Relaxed structures from a DFT study of a free-standing (010) film of 3 cation layers cut from polar orthorhombic (Pca21) Hf0.5Zr0.5O2; polar axis c, Hf and Zr in alternate planes, bare

They can include metastable forms, forms that only their symmetry keeps from distorting, and reference structures, such as a clean host or a free molecule. Many lattices were held, and may come from another functional. Learned potentials proposed many of the starting structures, and made any amorphous part.

A film (3 Hf, 12 O and 3 Zr atoms), relaxed in r2SCAN+rVV10:
18
Lattice="5.0614 0 0 -0.0189 5.2481 0 0 0 21.2" pbc="T T F"
O 4.508 0.781 7.005
O 1.936 1.819 7.116
Zr 3.651 2.246 7.998
Hf 1.061 0.312 8.087
O 4.912 3.834 8.844
O 2.392 4.082 8.931
O 4.989 1.311 9.421
O 2.471 1.316 9.527
Hf 1.192 2.869 10.203
Zr 3.612 5.041 10.478
O 0.372 4.463 11.292
O 2.899 3.358 11.431
O 0.502 1.787 11.795
O 3.026 0.64 12.354
Hf 1.134 0.154 12.956
Zr 4.288 2.547 13.067
O 0.555 3.752 13.858
O 5.023 1.153 14.195
